| Crystal | Symmetry | System | Functional | Strain energy per atom [meV per atom] | Uniaxial stress σ (positive in tension) [GPa] |
|---|---|---|---|---|---|
| NaGe2N3 | Cmc21, orthorhombic | -1.5% uniaxial strain along [010] | r2SCAN+D3(BJ)-ATM | 1.845 | -3.243 |
| WO3 | Pm-3m | +2% uniaxial strain along [001], other dimensions held | MACE-MPA-0 (machine-learned potential) | 9.073 | 9.800 |